DFT results

an isolated pair of neutral Mn and Ba atoms, lowest electronic state found, classical scattering by the repulsive part of the potential, by centre-of-mass energy by scalar-relativistic LDA (remark: not checked against measurements) -> transport cross section at 100 eV 4.23 Å², transport cross section at 300 eV 2.71 Å², transport cross section at 1000 eV 1.49 Å², transport cross section at 3000 eV 0.791 Å²
amorphous SiBCN with 8% H (modelled as Si28B24N54C8H10), reaction Si-C + NH3 → Si-NH2 + H-C of one molecule with one Si-C bond, at one 1.93 Å bond picked for a low transition state, with the attacked Si bonded to 3 N and 1 C, and the leaving C to 2 B and 2 Si at angles of 95°, 112° and 129° to the bond by r²SCAN on r²SCAN+rVV10 geometries (remark: not checked against measurements; the glass is a bond-switching model; this glass's gap and easiest reactions may be those of defects) -> E(pre-reaction complex) − E(empty glass) − E(free molecule) -0.56 eV
dissociative electron attachment to gas-phase AlCl3(C2H4) yielding AlCl2(C2H4)⁻ + Cl by PBE0-D3(BJ)//ωB97X-D3(BJ) (remark: not checked against measurements) -> Eth (thermochemical, 0 K) 2.26 eV
Cu (111), bare, reaction HfCp(NMe2)3 → C11H22HfN3* + H* (by C-H scission; HfCp(NMe2)3 = (cyclopentadienyl)tris(dimethylamido)hafnium) at a full inhibitor layer of methanesulfonic acid (bound by MeSO3H → CH3SO3* + ½ H2; 5.4 per nm²), supercell area 1.48 nm², p_gas = 10 Pa by transition-state theory on optB88-vdW//r²SCAN+rVV10 (remark: not checked against measurements; a spectator ligand has slipped on or left its metal; an unconfirmed saddle; the inhibitors move aside, over an unknown barrier; the reference layer relaxed to a lower form; with estimated vibrations) -> Arrhenius parameter Ea for the rate constant from the adsorbed state at 250 °C 1.69 eV, log10[k(250 °C)/s⁻¹] for the adsorbed precursor state reacting -3.6, common logarithm of the rate coefficient for the reverse process (per second) at 250 °C 1.8, log10 of the reactive sticking probability at 250 °C -14.8
three-coordinated Si defect (2 × N, 1 × O neighbors) near the interface of Si(001) with Si2N2O, 3.5 Å into the amorphous Si2N2O from interface 1, total charge 0, reaction: Si• + HCl → Si-Cl + H by RPBE (remark: one path at one site in one model; an end point may not be fully relaxed; more than one step, with one saddle converged; not checked against measurements) -> transition-state energy relative to the isolated neutral dangling bond and gas-phase HCl 2.35 eV
N2 adsorbed on Ru(10-11) by rev-vdW-DF2 (remark: this method missed its lab check on binding energies) -> harmonic ΔG_ads at 200 °C, 10 Pa 0.26 eV, harmonic ΔG_ads at 300 °C, 10 Pa 0.50 eV, harmonic ΔG_ads at 400 °C, 10 Pa 0.75 eV
the aqueous cleavage of the Hf-O bond of Hf(OH)3-OTi(OH)3 (a cluster model of doped or mixed HfO2) by H3PO4, 3 further explicit waters, etchant at 1 mol/L, a path on which the metal first binds the new group by ωB97M-V/C-PCM//B3LYP-D4 (remark: this method missed its lab check; includes the metal's uptake of water; the metal may hold too few waters; forms with a further bridge, which can be much lower, were left out) -> free energy of the pre-reaction complex with respect to the isolated reactants at 25 °C -95.6 kJ mol⁻¹, free energy of the Hf–O bond-forming transition state TS1 relative to the isolated reactants at 25 °C -32.2 kJ mol⁻¹, free energy of intermediate 1 (bond not yet cleaved, new ligand other than water bound to the metal) at 25 °C with respect to the separated reactants -143.5 kJ mol⁻¹, ΔG‡ of TS2 (2 H transfers) measured from the separated reactants at 25 °C -61.8 kJ mol⁻¹, Gibbs energy of the 2nd intermediate with respect to the infinitely separated reactants at 25 °C (bond retained, new group other than water coordinated to the metal) -100.3 kJ mol⁻¹, free energy of the third transition state (Hf-O bond breaking) with respect to the isolated reactants at 25 °C -26.4 kJ mol⁻¹
Si4O5N2-covered Si(001), N vacancy (charge +1; 3.7 Å into the amorphous Si4O5N2 from the interface; nearest its centre are O at 0.2 Å, Si at 1.7 Å and Si at 1.7 Å) in a stack by PBEsol on HSE06 geometries (remark: atoms' shifts narrowly missed their lab check; one small model of the interface; atoms move off their sites) -> defect-induced initial-state Si 2p binding-energy shift for one atom 4.0 Å from the defect center (lower-valued of 2 site types at that distance) 0.58 eV, initial-state Si 2p core-electron binding energy shift (ΔCEBE) induced by the defect on one atom lying 4.0 Å from its centre, the higher in value of 2 classes at that radius 0.66 eV, initial-state Si 2p binding energy shift due to the defect, for a single atom 4.1 Å from the defect centre 0.68 eV
NaPd3Si2 (Imm2), r2SCAN structure, axes c < a < b by LAK + Boltzmann transport with a constant mean free path (remark: the same calculation in r2SCAN missed its lab check) -> ordinary Hall coefficient for B ∥ a and ωcτ ≪ 1 at 295 K (RH < 0 for electrons) 2.89 ×10⁻¹⁰ m³/C, ordinary Hall effect (OHE) coefficient in a weak b-axis magnetic field at 295 K (negative for electrons) -13.0 ×10⁻¹⁰ m³/C, weak-field ordinary Hall constant at 295 K for a c-axis field (positive if hole-like) -7.15 ×10⁻¹⁰ m³/C, orientationally averaged weak-field ordinary Hall coefficient at 295 K -5.74 ×10⁻¹⁰ m³/C
gaseous SiCl3N(CH3)2, 10 Pa in 100 Pa of N2 by unimolecular rate theory on ωB97M(2)//PBE0-D3(BJ) (remark: the same calculation in ωB97M-V missed its lab check on main-group rates) -> log10 of the upper limit to the total single-step unimolecular decomposition rate in s⁻¹ at 100 °C -32.3, log10 of the upper limit to the total single-step unimolecular decomposition rate in s⁻¹ at 200 °C -21.5, log10 of the upper limit to the total single-step unimolecular decomposition rate in s⁻¹ at 300 °C -14.4, log10 of the upper limit to the total single-step unimolecular decomposition rate in s⁻¹ at 400 °C -9.3, temperature at which the upper bound on the total single-step unimolecular decomposition rate constant reaches 0.01 s⁻¹ 630 °C
fcc Rh(100) with an ordered adlayer of one H atom per primitive surface cell, primitive surface cell by r2SCAN meta-GGA (remark: the layer's order was imposed) -> average Rh-H bonding distance, added atoms to substrate atoms 1.75 Å
HCN adsorption on Si-terminated MnP-type RhSi(011), axes ordered b < a < c by rev-vdW-DF2 (remark: this method missed its lab check) -> surface binding energy of the adsorbate, Eb (negative if bound) -1.05 eV, E_form (ref. CH4(g), NH3(g), H2(g)) 2.16 eV
Mg3Ru2 (P4132), r2SCAN structure by PBEsol + Boltzmann transport with a constant mean free path (remark: the same calculation in r2SCAN missed its lab check; the mean Hall coefficient's sign depends on the scattering that is assumed) -> ordinary RH (295 K, B → 0) 2.79 ×10⁻¹⁰ m³/C
SiI3OCH(CH3)2 on the Si-terminated (111) surface of C54-phase TiSi2 by optB88-vdW//rev-vdW-DF2 (remark: the same calculation in rev-vdW-DF2 missed its lab check on binding energies) -> harmonic ΔG_ads at 200 °C, 10 Pa 0.47 eV, harmonic ΔG_ads at 300 °C, 10 Pa 0.76 eV, harmonic ΔG_ads at 400 °C, 10 Pa 1.04 eV
the aqueous half-reaction [MoOF3(H2O)2] + e⁻ ⇌ [MoF3(OH)2(H2O)]⁻ by ωB97M-V/SMD//B3LYP-D4 with 12 explicit outer waters (remark: the method's mean absolute error on like measurements is 0.19 V) -> standard electrode potential vs SHE -0.48 V
gaseous B(SiMe3)Cl2, name: dichloro(trimethylsilyl)borane by binary-encounter-Bethe (BEB) theory on Hartree-Fock orbitals with an ωB97M-V threshold (remark: not checked against measurements) -> ionization rate constant Kiz for Maxwellian electrons at Te = 2 eV 3.3e-16 m³/s, ionization rate constant Kiz for Maxwellian electrons at Te = 3 eV 3.1e-15 m³/s, ionization rate constant Kiz for Maxwellian electrons at Te = 5 eV 2.3e-14 m³/s, ionization rate constant Kiz for Maxwellian electrons at Te = 10 eV 1.3e-13 m³/s